## Sc3P [Pnma]
DFT-r2SCAN results
a-axis length: 6.788 angstrom
unit cell dimension b: 8.436 angstrom
lattice parameter c: 5.766 angstrom
ρ: 3.336 g/cm^3
⟨dNN⟩: 2.670 angstrom
shortest interatomic distance d_min: 2.656 angstrom

## Ba2InReO6 [Fm-3m], Hg substituting for In, 1 in 4
DFT-PBEsol results
a-axis length: 8.251 angstrom
avg. dopant–NN distance (6 neighbors): 2.290 angstrom
relative change in mean atomic volume: 1.728 %

## WRhNi6 [I4/mmm]
DFT (LDA) results
theoretical Eg: 0.00 eV

## AgAsO3 [R-3], (10-11) surface plane, t_film = 12.4 Å
HISS results
theoretical minimum direct band gap: 3.396 eV

## Ag3Sn [I4/mmm], (100) surface plane, t_film = 4.2 Å
DFT (LDA) results
remark: doubtful: the k-mesh, or the interpolation on it, may be too coarse
work function φ: 4.61 eV

## Be2HgZn3S6 [C2]
DFT-PBEsol results
lowest zone-center optical phonon frequency (negative if imaginary): 54.72 cm^-1

## Ti2TaW2N5 [P3m1], V(Ta)^0, 40-atom cell, chemical potentials of the pure elements
r2SCAN+SOC results
remark: doubtful: it includes the strain energy of another functional's geometry
E_form: 2.34 eV

## LaRh6Sn4 [P-6m2]
DFT-r2SCAN results
a-axis length: 7.578 angstrom
lattice parameter c: 4.080 angstrom